Computed values

HSE06 on r2SCAN geometries predicts that an In atom (bonded to 5 O; to 6 O without the defect; 3.52 Å from the defect) at interstitial H (charge -1; as H on metal; nearest metals Ga at 1.8 Å, In at 1.9 Å, Ga at 2.7 Å, Zn at 3.0 Å and In at 3.1 Å) in InGaZnO₄ (amorphous) (remark: such values missed their lab check, which had only other elements; a learned potential made the glass; usually not the lowest form at this charge) has a quadrupole coupling C_Q of ¹¹⁵In of 307 MHz.